Calculated properties

## BaZn4O5 (Pca2_1)
r2SCAN meta-GGA results
ρ: 5.88 g/cm3
formation energy ΔEcp relative to the most competing phases: 64 meV/atom
atomization energy per atom: 4.04 eV atom⁻¹

## RhSbSe3 (Pnma)
vdW-DF3-opt2 results
ρ: 6.80 g/cm3
formation energy ΔEcp relative to the most competing phases: 26 meV/atom

## ScTa3V2Fe12 (I-4m2)
r2SCAN meta-GGA results
ρ: 9.47 g/cm3
formation energy ΔEcp relative to the most competing phases: 72 meV/atom
atomization energy per atom: 5.23 eV atom⁻¹
N(EF): 0.50 per eV per atom

## Fe2MoO6 (P2_1/c)
r2SCAN+U results
ρ: 4.44 g/cm3
formation energy ΔEcp relative to the most competing phases: 72 meV/atom

## ZnCr2ZrSe6 (Cm)
r2SCAN+rVV10 results
ρ: 5.50 g/cm3
formation energy ΔEcp relative to the most competing phases: 17 meV/atom
atomization energy per atom: 4.20 eV atom⁻¹

## AlTi3O6 (Cc)
r2SCAN meta-GGA results
ρ: 4.38 g/cm3
formation energy ΔEcp relative to the most competing phases: 51 meV/atom
atomization energy per atom: 6.62 eV atom⁻¹

## La2SiO4 (P-1)
r2SCAN meta-GGA results
ρ: 5.37 g/cm3
formation energy ΔEcp relative to the most competing phases: 53 meV/atom
atomization energy per atom: 6.75 eV atom⁻¹

## Ca5Cu4S7 (P-3m1)
r2SCAN meta-GGA results
ρ: 3.66 g/cm3
formation energy ΔEcp relative to the most competing phases: 14 meV/atom
atomization energy per atom: 4.52 eV atom⁻¹

## Cu2Zr2O5 (P-1), no spin
r2SCAN meta-GGA results
ρ: 5.36 g/cm3
atomization energy per atom: 6.29 eV atom⁻¹

## cubic antiperovskite Ca3AsN
r2SCAN+rVV10 results
ρ: 3.30 g/cm3
formation energy ΔEcp relative to the most competing phases: 6 meV/atom
atomization energy per atom: 4.22 eV atom⁻¹

## FeNb6O4 (P4/mmm)
DFT (PBEsol) results
ρ: 7.92 g/cm3
formation energy ΔEcp relative to the most competing phases: 97 meV/atom
N(EF): 0.45 per eV per atom

## Zn3O(Se2)(TeO3) (P2_13)
r2SCAN+rVV10 results
ρ: 4.62 g/cm3
formation energy ΔEcp relative to the most competing phases: 225 meV/atom
atomization energy per atom: 3.40 eV atom⁻¹

## CuAuTa2Se5 (P3m1)
r2SCAN+rVV10 results
ρ: 9.06 g/cm3
formation energy ΔEcp relative to the most competing phases: 156 meV/atom
atomization energy per atom: 4.79 eV atom⁻¹
N(EF): 0.48 per eV per atom

## WBi (Pnma)
r2SCAN+rVV10 results
ρ: 14.74 g/cm3
formation energy ΔEcp relative to the most competing phases: 878 meV/atom
atomization energy per atom: 4.59 eV atom⁻¹
N(EF): 0.84 per eV per atom

## InMoO4(O2) (P2_1/c)
r2SCAN+rVV10 results
ρ: 4.97 g/cm3
formation energy ΔEcp relative to the most competing phases: 95 meV/atom
atomization energy per atom: 4.78 eV atom⁻¹

## ZnHf2O5 (P2_1/c)
r2SCAN meta-GGA results
ρ: 9.04 g/cm3
formation energy ΔEcp relative to the most competing phases: 77 meV/atom
atomization energy per atom: 6.73 eV atom⁻¹